{"compound": "defect chalcopyrite CdAl2Te4", "space_group": "I-4", "method": "HSE06 hybrid DFT", "formation enthalpy [eV atom⁻¹]": -0.60}
{"compound": "Li2CO3", "space_group": "Cc", "method": "r2SCAN meta-GGA", "energy above the convex hull of competing phases [meV per atom]": 44}